Computed values

ZnCdHfSnO6 (R3) by GGA-PBEsol → energy of mixing ΔE_mix (reference states: Zn₂HfSnO₆ and Cd₂HfSnO₆, both in space group R3) 15.05 meV per atom, directionally averaged hole effective mass (harmonic mean) 2.119 mₑ